Computed values

DFT (PBEsol) run on Ni diffusion along the coincidence interface of Rh(111) with β-Si3N4(0001), matched at 25:3 surface cells, rotated by 30°, Si3N4 strained by 2% and 2% (remark: the same calculation in r2SCAN missed its lab check; an idealized interface) finished: energy of the substitutional Ni above the most stable state of Ni there = 0.00 eV, energy of the pair of substitutional Ni and a vacancy on Rh sites above the most stable state of Ni there = 0.69 eV, energy of the Ni interstitial or interstitialcy above the most stable state of Ni there = 0.77 eV